Computed values

According to rev-vdW-DF2, the reaction Ir(EtCp)* → Ir* + (EtCp)* on Al/Ir-terminated IrAl(110) (remark: the barrier may be too low, as DFT didn't follow the whole path; a much lower path may exist; DFT didn't follow the whole path) has a Ir-C distance in the transition state (breaking bond) of 2.64 Å, a magnitude of the transition state's imaginary frequency (rigid slab) of 142 cm-1, a net Bader charge on the adsorbate in the transition state of -1.60 e and a zero-point correction to the forward barrier of -0.11 eV. At the rev-vdW-DF2 level, the elementary step Ir(cyclo[CCHCHCHCH])(ads) → Ir(ads) + cyclo[CCHCHCHCH](ads) on the Ir(211) surface shows a Ir-C distance in the transition state (breaking bond) of 2.53 Å, a magnitude of the transition state's imaginary frequency (rigid slab) of 190 cm-1, a net Bader charge on the adsorbate in the transition state of -0.19 e and a zero-point correction to the forward barrier of -0.01 eV. At the rev-vdW-DF2 level, the reaction IrCp(CO)2* + H* → Ir(CO)2* + CpH* on Si-terminated IrSi(011) (axes b < a < c) (remark: the saddle is only one stage's, and another may be higher; DFT didn't follow the whole path; an earlier saddle may be higher) shows a Ir-C distance in the transition state (breaking bond) of 2.36 Å, a C-H distance in the transition state (forming bond) of 1.44 Å, a magnitude of the transition state's imaginary frequency (rigid slab) of 998 cm-1, a net Bader charge on the adsorbate in the transition state of -1.45 e and a zero-point correction to the forward barrier of -0.07 eV.